Simulation summary

CeCuTeS (P2₁/c, No. 14) by r2SCAN meta-GGA → mean Ce Bader volume 20.6 Å3, mean Cu Bader volume 14.4 Å3, mean Te Bader volume 33.3 Å3, mean S Bader volume 24.7 Å3
Pt₂AgIn₄ (R-3m, No. 166) by r2SCAN meta-GGA → mean Pt Bader volume 24.9 Å3, mean Ag Bader volume 22.6 Å3, mean In Bader volume 20.5 Å3
ScCo5Zn7 (Imm2) by r2SCAN meta-GGA → mean Sc Bader volume 11.4 Å3, mean Co Bader volume 13.0 Å3, mean Zn Bader volume 13.9 Å3
Y₄IrAg₃ (R-3m, No. 166) by r2SCAN meta-GGA → mean Y Bader volume 16.2 Å3, mean Ir Bader volume 33.3 Å3, mean Ag Bader volume 27.9 Å3
La2RhZn7 (P-4m2) by r2SCAN meta-GGA → mean La Bader volume 22.8 Å3, mean Rh Bader volume 21.8 Å3, mean Zn Bader volume 17.7 Å3
LuFeC₂ (Amm2, No. 38) by r2SCAN meta-GGA → mean Lu Bader volume 12.7 Å3, mean Fe Bader volume 12.0 Å3, mean C Bader volume 10.8 Å3
C₈H₈Br₂ (P2₁/c, No. 14) by r2SCAN+rVV10 → mean C Bader volume 10.0 Å3, mean H Bader volume 6.4 Å3, mean Br Bader volume 34.4 Å3
Ni3N (P6322) by r2SCAN meta-GGA → mean Ni Bader volume 10.3 Å3, mean N Bader volume 7.6 Å3
C₁₂H₈ClN₃OS (P-1, No. 2) by r2SCAN+rVV10 → mean C Bader volume 10.2 Å3, mean H Bader volume 5.6 Å3, mean O Bader volume 14.6 Å3, mean N Bader volume 12.5 Å3, mean S Bader volume 33.9 Å3, mean Cl Bader volume 31.6 Å3
Cs₂YGaCl₆ (P2₁/c, No. 14) by r2SCAN+rVV10 → mean Cs Bader volume 40.1 Å3, mean Y Bader volume 13.7 Å3, mean Ga Bader volume 21.7 Å3, mean Cl Bader volume 34.9 Å3
MgPt₂Ag (I4/mmm, No. 139) by r2SCAN meta-GGA → mean Mg Bader volume 5.3 Å3, mean Pt Bader volume 21.0 Å3, mean Ag Bader volume 16.2 Å3
Y₂FeB₁₀ (Pbam, No. 55) by r2SCAN meta-GGA → mean Y Bader volume 13.9 Å3, mean Fe Bader volume 10.7 Å3, mean B Bader volume 8.9 Å3
C₇H₁₅NO₃ (P2₁, No. 4) by r2SCAN+rVV10 → mean C Bader volume 7.7 Å3, mean H Bader volume 5.5 Å3, mean O Bader volume 16.9 Å3, mean N Bader volume 7.3 Å3
Mg2Ga3 (P4/mbm) by r2SCAN meta-GGA → mean Mg Bader volume 7.2 Å3, mean Ga Bader volume 26.8 Å3
MnFeCo₁₄ (Cmmm, No. 65) by r2SCAN meta-GGA → mean Mn Bader volume 10.4 Å3, mean Fe Bader volume 10.8 Å3, mean Co Bader volume 11.2 Å3
Ba₃PoSe₂ (P-3m1, No. 164) by r2SCAN+rVV10 → mean Ba Bader volume 29.2 Å3, mean Po Bader volume 56.6 Å3, mean Se Bader volume 44.9 Å3
LaPdP (I4₁md, No. 109) by r2SCAN meta-GGA → mean La Bader volume 21.2 Å3, mean Pd Bader volume 20.9 Å3, mean P Bader volume 21.7 Å3
Ba₂Sr₆Cu₅Co₃O₂₄ (P2, No. 3) by r2SCAN+U → mean Ba Bader volume 19.4 Å3, mean Sr Bader volume 15.1 Å3, mean Cu Bader volume 7.2 Å3, mean Co Bader volume 6.8 Å3, mean O Bader volume 11.5 Å3
FrLuZnTe₃ (Cmcm, No. 63) by r2SCAN+rVV10 → mean Fr Bader volume 43.2 Å3, mean Lu Bader volume 15.7 Å3, mean Zn Bader volume 16.2 Å3, mean Te Bader volume 45.9 Å3
VW₅Cr₄ (P4/mmm, No. 123) by r2SCAN meta-GGA → mean V Bader volume 9.9 Å3, mean W Bader volume 17.0 Å3, mean Cr Bader volume 10.8 Å3
Ti2Fe2Co2InGa (P-4m2) by r2SCAN meta-GGA → mean Ti Bader volume 9.9 Å3, mean Fe Bader volume 14.1 Å3, mean Co Bader volume 14.4 Å3, mean In Bader volume 16.8 Å3, mean Ga Bader volume 13.9 Å3
ScZr₂Ge₂ (P4/mbm, No. 127) by r2SCAN meta-GGA → mean Sc Bader volume 12.6 Å3, mean Zr Bader volume 17.9 Å3, mean Ge Bader volume 24.7 Å3
FrLiLa₂O₄ (Cmcm, No. 63) by r2SCAN meta-GGA → mean Fr Bader volume 35.4 Å3, mean Li Bader volume 3.1 Å3, mean La Bader volume 19.7 Å3, mean O Bader volume 16.7 Å3
Ba₈Pt₃As (R-3m, No. 166) by r2SCAN+rVV10 → mean Ba Bader volume 46.6 Å3, mean Pt Bader volume 45.0 Å3, mean As Bader volume 46.3 Å3